First-principles data

C2Cl4N3P [Cmcm], under biaxial strain of +1% in the (001) plane by mBJ -> hole effective mass m_h* harmonically averaged over directions 2.708 m0
KHSO3 [P-1] by SCAN (remark: doubtful) -> hole effective mass m_h* harmonically averaged over directions 4.458 m0
HfGeO4 [Cmmm] by WC -> hole effective mass m_h* harmonically averaged over directions 1.663 m0
Cu2InAlS2Se2 [P1] by PBEsol+D3(BJ) -> hole effective mass m_h* harmonically averaged over directions 0.378 m0